First-principles data

compound & system & method & remark & result \\
\hline
Cl-terminated Si(111) (one Cl per surface Si atom) & etch step (*Si)3SiCl + MeOH(g) → (*Si)3Si(OCH3) + HCl(g) (MeOH replacing Cl), lateral cell size: 1.15 nm² & HSE06-D3(BJ)//r2SCAN+rVV10 with a ωB97M-V cluster correction & r2SCAN+rVV10 missed its lab check on barriers & E$_{a}$ (from the adsorbed state) 1.71 eV; saddle-point energy relative to the separated-reactant asymptote 1.53 eV; reverse activation energy relative to the adsorbed products 1.63 eV; maximum energy increase from any state to any later state along the reaction path, counting desorption 1.71 eV \\
α-cristobalite SiO2(101) with 4.9 single silanols per nm² & etch step (*O)3Zr(OH) + HF(g) → (*O)3ZrF + H2O(g) (HF replacing OH; Zr in place of the reacting Si atom), 1.63 nm² cell & r2SCAN+rVV10 & this method missed its lab check on barriers; a barrierless path may exist; a higher saddle may lie on the way; the saddle covers only a later part of the step & activation energy relative to the start of the reaction path 0.40 eV; saddle-point energy relative to the separated-reactant asymptote -1.21 eV; maximum energy increase from any state to any later state along the reaction path, counting desorption 1.09 eV \\